DFT results

compound  system  functional  remark  AR_↑ [fΩ m²]  spin-down specific resistance [fΩ m²]
solute Mn at the Σ11 (332) [1-10] symmetric tilt boundary of a bcc Mo bicrystal  substitutional (Mo replaced), solute loading 1.07 atoms per nm²  PBEsol + Landauer transport  the same calculation in r2SCAN missed its lab check on pure metals' clean boundaries; what a magnetic solute adds depends strongly on the functional; the functionals differ on the solute's moment; may not be converged; its magnetic state is unsure  1.71  1.73
Mn substituting for Al at the Σ7 (321)[-111] symmetric tilt grain boundary in CsCl-type NiAl  1.09 solute atoms per nm²  r²SCAN + Landauer transport  this method missed its lab check on pure metals' clean boundaries; what a magnetic solute adds depends strongly on the functional; may not be converged  1.41  1.67